Simulation summary

- K2FeFCl4 (P4/mmm): DFT-PBEsol (remark: not the ground state) volume 25.0 Å³ per atom
- YWO4 (Cmmm), +1.5% biaxial strain in the (010) plane: SevenNet-l3i5 (machine-learned potential) volume 14.0 Å³ per atom
- YTaN2O (Pmc21, #26), pressure: 5 GPa: DFT-PBEsol volume 12.5 Å³ per atom
- MgCd3S3Se (Pmmm, #47), biaxially strained by +1.5% in the (100) plane: DFT-r2SCAN volume 20.8 Å³ per atom